Calculated properties

lone palladium (Pd) atom on free-standing pristine monolayer 1H-WSe₂, lattice stretched 2% in both in-plane directions, at the transition state for passing through by r2SCAN+rVV10 => ΔE_def(sheet) 5.29 eV
wurtzite ZnO (P63mc), Al on Zn's site next to N on O's site, charge 0, Cs symmetry, local vibrational mode: the highest of 9, shared by the defect's Al and N by RPBE at r2SCAN's lattice (remark: its lab check passed, but had no case like this) => mode frequency (harmonic) 806 cm-1